Task: estimate the r2SCAN+U result for Ti2V2O7 (P-1, no. 2).
Answer: formation energy -2.94 eV atom⁻¹

Q: What does r²SCAN give for ordered Al2CSe0.5S0.5 (I-4, no. 82)?
A: The compression modulus is 115 GPa.

Task: estimate the PBEsol+DMFT at 600 K with a fixed double counting result for Mn3FeGe2 (Ibam).
Answer: DMFT magnetic-ion character of the band-edge states (lesser of the two edge values, 0 if there is no gap or a broad band defines it) 0.00 % and average long-lived magnetic moment of the Mn atoms from DMFT 3.12 μB

Q: What does r2SCAN+rVV10 give for Rb3Ag3Bi2 (R-3m, no. 166)?
A: The volume is 33.8 Å3/atom.